Simulation summary

orthorhombic Ru-Co-Ni compound Ru₄CoNi₃ [#44], under 10 GPa by GGA-PBEsol → net spin moment 0.13 μ_B/atom